DFT results

PaCl4(001) (space group I4_1/amd, no. 141), 7.5 Å film
functional: PET-OMat-S (machine-learned potential)
surface energy: 0.04 J/m2

In2Ga2BAs5(100) (space group I-4m2, no. 119), 4.0 Å film
functional: PET-MAD-S 1.6+D3(BJ) (machine-learned potential)
surface energy: 0.60 J/m2

Hg2As3Br (space group C2/c), (010) surface, 9.3 Å film
functional: r2SCAN meta-GGA
surface energy: 0.77 J/m2

LaY4Se5(11-20) (space group R-3m, no. 166), 4.0 Å film
functional: HSEsol
remark: doubtful: it includes the strain energy of another functional's geometry
surface energy: 0.99 J/m2